DFT results

the aqueous oxidation of the Si-Si bond of Si(OH)-Si at a corner of a ten-atom cage cut from silicon and capped with H, as on a (111) face (a cluster model of silicon) by ClO⁻, 3 further explicit waters, etchant at 1 mol/L, one-step oxidation by LC-ωPBE-D3(BJ)/SMD//B3LYP-D4 (remark: this method missed its lab check; only the oxidant's O transfer was searched, and its Cl transfer may be much faster) → Gibbs energy barrier at 25 °C (largest rise from the reactants or any minimum reached first) 47.5 kJ/mol, log10 of the Eyring rate per bond in s⁻¹ (25 °C, 1 mol/L of etchant) 4.5
Si–H oxidation in SiH(SiH3)(OH)–H (Si model cluster) by HO2⁻(aq), microsolvated by 3 additional H2O, c(etchant) = 1 mol/L, oxidation in multiple steps by r²SCAN-D4/SMD//B3LYP-D4 (remark: this method missed its lab check) → Gibbs energy barrier at 25 °C (largest rise from the reactants or any minimum reached first) 31.2 kJ/mol, log10 of the Eyring rate per bond in s⁻¹ (25 °C, 1 mol/L of etchant) 7.3
aqueous H3PO4 etching of the Si–O bond in Si(C(CH3)3)(OH)2-OSiH3, a cluster model of a low-κ film or silane monolayer, extra explicit waters: 3, etchant: 1 M, mechanism: associative, path: alternative to the lowest found by ωB97M-V/C-PCM//B3LYP-D4 (remark: this method missed its lab check) → Gibbs energy barrier at 25 °C (largest rise from the reactants or any minimum reached first) 103.2 kJ/mol
hydrolysis of Si(CH3)(NH2)2–NHSiH3 (a cluster mimicking SiCN) at the Si–N bond promoted by NH3(aq), extra explicit waters: 3, etchant: 1 M, mechanism: associative, path: alternative to the lowest found by ωB97M-V/C-PCM//B3LYP-D4 (remark: this method missed its lab check; ωB97M-V's Si-N barriers are far below those from measured etch rates) → Gibbs energy barrier at 25 °C (largest rise from the reactants or any minimum reached first) 93.6 kJ/mol
aqueous-phase reaction of HF2⁻ and NH4⁺ with the silicon cluster model Si(SiH3)3-SiH3 that breaks the Si–Si bond, 3 additional explicit water molecules, 1 M preassociated etchant, direct pathway without adduct formation by r²SCAN-D4/SMD//B3LYP-D4 (remark: this method missed its lab check) → Gibbs energy barrier at 25 °C (largest rise from the reactants or any minimum reached first) 143.4 kJ/mol, log10 of the Eyring rate per bond in s⁻¹ (25 °C, 1 mol/L of preassociated etchant) -12.3
H3PO4-induced splitting of Zr(OH)3-OZr(OH)3 (ZrO2 model cluster) at its Zr–O bond under aqueous conditions, 1 more explicit water molecule(s), etchant 1 M, mechanism in which the metal first takes up the new group by LC-ωPBE-D3(BJ)/SMD//B3LYP-D4 (remark: this method missed its lab check; the metal has fewer neighbors than in many solids, so may react far more easily than its film; the metal may hold too few waters; ωB97M-V's barriers on metals are below measured ones; forms with a further bridge, which can be much lower, were left out) → Gibbs energy barrier at 25 °C (largest rise from the reactants or any minimum reached first, even off the path) 52.4 kJ/mol, log10 of the Eyring rate per bond in s⁻¹ (25 °C, 1 mol/L of etchant) 3.6
the aqueous cleavage of the Si-Ge bond of Si(OSiH3)2(GeH3)-GeH3 (a cluster model of SiGe under its native oxide) by F⁻, 3 further explicit waters, etchant at 1 mol/L, associative path by ωB97M-V/SMD//B3LYP-D4 (remark: this method missed its lab check; ωB97M-V's barriers for Ge and SiGe are far above those from measured etch rates) → Gibbs energy barrier at 25 °C (largest rise from the reactants or any minimum reached first) 37.5 kJ/mol, log10 of the Eyring rate per bond in s⁻¹ (25 °C, 1 mol/L of etchant) 6.2, log10 of the second-order Eyring rate constant per bond in L mol⁻¹ s⁻¹ (25 °C, dilute limit) 6.2
the aqueous cleavage of the Ge-O bond of Ge(OH)-OGeOH (a cluster model of GeO) by OH⁻, 3 further explicit waters, etchant at 1 mol/L, an alternative to the lowest path found, associative path by ωB97M-V/C-PCM//B3LYP-D4 (remark: this method missed its lab check; rough, as a constrained structure stands in for a saddle) → Gibbs energy barrier at 25 °C (largest rise from the reactants or any minimum reached first) 81.5 kJ/mol